When RbPbSbBr₆ [P312, no. 149] is calculated with PET-MAD-S 1.6 (machine-learned potential), the G_H is 3.31 GPa, the E_Hill is 8.99 GPa, the single-crystal elastic constant C11 is 20.26 GPa, the single-crystal elastic constant C12 is 14.85 GPa, the single-crystal elastic constant C13 is 8.19 GPa and the single-crystal elastic constant C33 is 9.07 GPa.
We ran r2SCAN meta-GGA on AgCu₂AsTe₄ [I-42m, no. 121] (-0.8% equibiaxial strain in (001)) and found that its out-of-plane strain normal to (001) is 1.095 %.